First-principles data

According to phonons alone in PBEsol, at 300 K, CdAg<sub>2</sub>Pd (space group P4/mmm, #123) has an electron λ<sub>mfp</sub>(300 K) of 38.5 nm.
At the r2SCAN meta-GGA level, β-NbO<sub>5</sub>P (space group Pnma, #62) shows a high-frequency dielectric constant of 3.83, a lowest optical phonon frequency of -49 cm⁻¹, an ω<sub>max</sub>(Γ) with LO–TO splitting of 1238 cm⁻¹, a greatest of the three principal refractive indices of 2.02 and a maximum principal-axis Born charge Z* for Nb of 9.21 e.